{"compound": "Ba2LaTaO6", "space_group": "C2/m", "method": "DFT-PBEsol", "elastic Debye temperature [K]": 330.5}
{"compound": "CuRh3Al4", "space_group": "No. 47", "method": "DFT-HSE06", "elastic Debye temperature [K]": 421.6}
{"compound": "SnSSe", "space_group": "I212121", "method": "DFT-r2SCAN", "elastic Debye temperature [K]": 150.4}
{"compound": "Cs2KYNb2O8", "space_group": "No. 156", "method": "DFT-PBEsol", "elastic Debye temperature [K]": 291.3}
{"compound": "ordered CaPd2Si0.5Ge0.5P", "space_group": "No. 38", "method": "DFT-PBEsol", "elastic Debye temperature [K]": 333.4}
{"compound": "RbK2TlI4", "space_group": "No. 10", "method": "DFT-PBEsol", "elastic Debye temperature [K]": 113.2}
{"compound": "VMoP2", "space_group": "No. 164", "method": "DFT-HSE06", "elastic Debye temperature [K]": 693.2}
{"compound": "NaHSe (sodium hydrogen selenide)", "space_group": "No. 11", "method": "CAM-B3LYP", "elastic Debye temperature [K]": 177.2}
{"compound": "ordered Ga0.5Al0.5BN2", "space_group": "No. 6", "method": "SevenNet-0 (machine-learned potential)", "elastic Debye temperature [K]": 922.8}
{"compound": "LiCNS", "space_group": "No. 160", "method": "rev-vdW-DF2", "elastic Debye temperature [K]": 233.4}
{"compound": "TiIrRuGe", "space_group": "No. 119", "method": "DFT-HSE06", "elastic Debye temperature [K]": 423.3}
{"compound": "WHfSi2", "space_group": "No. 11", "method": "DFT-PBEsol", "elastic Debye temperature [K]": 407.4}
{"compound": "NbAl3 (niobium trialuminide)", "space_group": "No. 123", "method": "DFT-PBEsol", "elastic Debye temperature [K]": 385.6}
{"compound": "Ba2SbAsO6", "space_group": "Fm-3m", "method": "MACE-MPA-0+D3(BJ) (machine-learned potential)", "elastic Debye temperature [K]": 409.1}
{"compound": "TaNiCu2", "space_group": "No. 99", "method": "DFT-HSE06", "elastic Debye temperature [K]": 270.9}
{"compound": "TaAlSn", "space_group": "No. 74", "method": "PET-OMat-S (machine-learned potential)", "elastic Debye temperature [K]": 274.6}
{"compound": "ordered IrGa0.5Al0.5", "space_group": "No. 123", "method": "BEEF-vdW", "elastic Debye temperature [K]": 277.3}
{"compound": "CdYSn2", "space_group": "No. 123", "method": "DFT-HSE06", "elastic Debye temperature [K]": 198.1}
{"compound": "ScPd2Cu", "space_group": "No. 123", "method": "DFT-PBEsol", "elastic Debye temperature [K]": 361.2}
{"compound": "Rb4CdP2", "space_group": "No. 166", "method": "DFT-HSE06", "elastic Debye temperature [K]": 149.4}
{"compound": "Rh2CuZn3", "space_group": "No. 65", "method": "DFT-PBEsol", "elastic Debye temperature [K]": 379.4}
{"compound": "Na2SrPbI6", "space_group": "No. 146", "method": "PBEsol+D3", "elastic Debye temperature [K]": 95.56}
{"compound": "ordered Si0.5Sn0.5", "space_group": "No. 51", "method": "DFT-PBEsol", "elastic Debye temperature [K]": 297.1}
{"compound": "HfGa2Al", "space_group": "I4/mmm", "method": "DFT-HSE06", "elastic Debye temperature [K]": 405.6}